{"compound": "Ag2GaMg3", "space_group": "P4/mmm", "method": "r²SCAN", "plasma energy ħω_p [eV]": 7.59, "Fermi velocity v_F (rms) [×10⁵ m/s]": 12.2, "λ × ρ_0 [×10⁻¹⁶ Ω m²]": 11.0, "lowest free-carrier plasma energy [eV]": 7.29, "highest plasma frequency ω_p in any direction [eV]": 7.73, "ρ_0λ along the best axis [×10⁻¹⁶ Ω m²]": 10.6}